Calculated properties

Within optB88-vdW//rev-vdW-DF2, the reaction SiH(CH3)3* → SiH(CH3)2* + CH3* on Ir(111) precovered with 11.6 F per nm² (1.03 nm² cell) (remark: the same calculation in rev-vdW-DF2 missed its lab check on clean surfaces' barriers; an adsorbed state may be short-lived; only an estimate, as no saddle converged) is found to have an activation barrier from the adsorbed reactant of 0.83 eV. Within rev-vdW-DF2, the reaction RhO(hfac)* → Rh(hfac)* + O* on Rh(100) (hfac: hexafluoroacetylacetonate) (remark: this method missed its lab check) is found to have an activation barrier from the adsorbed reactant of 0.52 eV. Within optB88-vdW//rev-vdW-DF2, CH3CH2OH(ads) → CH3CHOH(ads) + H(ads) on Ru(0001) at a CH2CHCH2 precoverage of 2.9 nm⁻² (1.02 nm² cell) (remark: the same calculation in rev-vdW-DF2 missed its lab check on clean surfaces' barriers) is found to have an activation barrier from the adsorbed reactant of 0.94 eV and a reverse activation barrier from the separately adsorbed products of 0.98 eV. the decomposition of chemisorbed or physisorbed AlHF to surface-bound AlF and H on Al/Ru-terminated RuAl(110) was studied in optB88-vdW//rev-vdW-DF2 (remark: the same calculation in rev-vdW-DF2 missed its lab check; the top lies below the separated reactants or products), where its activation barrier from the adsorbed reactant equals 0.04 eV. the reaction MoO2Br2* → MoOBr2* + O* on Mo(110) precovered with 23.2 B per nm² (1.12 nm² cell) was studied in r2SCAN+rVV10//rev-vdW-DF2 (remark: the same calculation in rev-vdW-DF2 missed its lab check on clean surfaces' barriers; a ligand has nearly left the adsorbed molecule), where its activation barrier from the adsorbed reactant equals 0.32 eV. Within r2SCAN+rVV10//rev-vdW-DF2, surface decomposition of CH3Cl* to CH3* + Cl* on the Al termination of NiAl(100) (remark: the same calculation in rev-vdW-DF2 missed its lab check) is found to have an activation barrier from the adsorbed reactant of 0.12 eV and an energy of the transition state relative to the gas-phase reactant of -0.42 eV. the splitting of surface-bound SiCl3CH3 into surface-bound SiCl2CH3 and one chlorine adatom on the molybdenum/silicon-terminated (110) face of tetragonal MoSi2 was studied in rev-vdW-DF2 (remark: this method missed its lab check; the saddle has no imaginary mode on a rigid slab), where its activation barrier from the adsorbed reactant equals 0.42 eV and its energy of the transition state relative to the gas-phase reactant equals -1.29 eV.